First-principles data

With r²SCAN, we obtain for Ca5Ga2Mg [Fmmm, orthorhombic] a DOS within ~0.4 eV of EF of 0.830 states/eV per atom.
With r²SCAN, we obtain for Nb_W in TiV4W [F-43m, cubic] (1 out of 4) a DOS within ~0.4 eV of EF of 1.432 states/eV per atom.
With GGA-PBEsol, we obtain for Mn2Ni9Pt [Cmmm, orthorhombic] a DOS within ~0.4 eV of EF of 1.357 states/eV per atom, a spin polarization near EF of -12.70 % and a maximum local spin moment of 3.148 Bohr magnetons.
With r²SCAN, we obtain for Br6KV2 [P-31m, trigonal] a DOS within ~0.4 eV of EF of 0.605 states/eV per atom, a spin polarization near EF of 100 % and a maximum local spin moment of 2.345 Bohr magnetons.